DFT results

RPBE + a Boltzmann size-effect model predicts that Ni2TaAl in Fm-3m ((001) top surface, current along [110], single crystal with fully diffuse surfaces) (remark: not checked against measurements; its bulk resistivity comes from a calculation that missed its lab check; the lattice has imaginary phonons at 295 K in one or more functionals) has a resistivity of a 5 nm wide square wire at 295 K of 87.7 micro-ohm cm, a resistivity of a 10 nm wide square wire at 295 K of 74.0 micro-ohm cm and a resistivity of a 20 nm wide square wire at 295 K of 67.7 micro-ohm cm.

CCSD(T)//PBE0-D3(BJ) gives the gas-phase reaction Al(CH3CH(CH3)O)(N(CH3)2)2 → AlH(N(CH3)2)2 + CH3C(CH3)O (remark: not checked against measurements) a reaction enthalpy at 298 K of 177.0 kJ mol⁻¹.